Calculated properties

Experiment gives In2Te3 (F-43m) a cohesive energy of 2.72 eV per atom (heats of formation). Experiment gives In2Te3 (sphalerite, F-43m) a density of 5.8 g/cm³ (high-temperature form).
Task: estimate the r2SCAN+rVV10 result for indium(III) telluride in Imm2.
Answer: mass per unit volume 5.64 g/cm³, energy above the lowest-energy combination of other phases 2 meV atom⁻¹ and cohesive energy E_c 2.97 eV/atom

Task: estimate the DFT-r2SCAN result for Li2Tm3PS4 in R3m.
Answer: mass per unit volume 5.23 g/cm³ and energy above the lowest-energy combination of other phases 27 meV atom⁻¹

Task: estimate the DFT-PBEsol result for Ca4AuIn3 in Im-3m.
Answer: mass per unit volume 5.58 g/cm³ and DOS at the Fermi level 0.44 per eV per atom

Task: estimate the DFT-r2SCAN result for LiICl6 in R-3.
Answer: mass per unit volume 2.83 g/cm³, energy above the lowest-energy combination of other phases 58 meV atom⁻¹ and cohesive energy E_c 1.96 eV/atom